Calculated properties

formula & space group & case & functional & mean outward NN displacement Δr around the defect [angstrom] & largest displacement magnitude among host-lattice atoms [angstrom] \\
\hline
MgMo$_{4}$Al & C2/m, #12 & neutral molybdenum-on-magnesium antisite defect (Mo$_{Mg}$), 36-atom supercell & DFT-PBEsol & -0.044 & 0.138 \\